Formula & Symmetry & Method & Result \\
\hline
triclinic CaMn$_{3}$GaAl$_{7}$Te$_{16}$ & P1, #1 & r2SCAN & D$_{calc}$ 4.53 g/cm^3; decomposition energy ΔE$_{d}$ (compound minus competing phases) 47 meV atom⁻¹; cohesive energy 3.33 eV per atom \\
BaBiO3 & Pnnm & r2SCAN & ΔE$_{f}$ -1.9 eV per atom \\
ScNiAl2 & Cmcm & r²SCAN+rVV10 & mean atomic volume 16 Å³/atom \\
tetragonal Hf$_{18}$Te$_{17}$ & P4mm, #99 & r²SCAN+D3 & E$_{exfol}$ 32.8 meV Å⁻²; non-dispersion part of the exfoliation energy 7.2 meV Å⁻² \\
rhombohedral CaUO$_{4}$ & - & DD-r²SCANH with spin-orbit coupling & theoretical band gap 3.9 eV \\
orthorhombic CsNb$_{3}$O$_{7}$ & Pnma, #62 & r2SCAN & shear modulus 28 GPa; E 70 GPa \\
tetragonal BaOs$_{2}$B$_{2}$ & I4/mmm, #139 & r2SCAN & D$_{calc}$ 9.73 g/cm^3; decomposition energy ΔE$_{d}$ (compound minus competing phases) -16 meV atom⁻¹; cohesive energy 6.40 eV per atom; electronic density of states at the Fermi level N(E$_{F}$) 0.72 per eV per atom \\
orthorhombic TiWO$_{5}$ & Cmcm, #63 & r²SCAN+U & ΔE$_{f}$ -2.6 eV per atom \\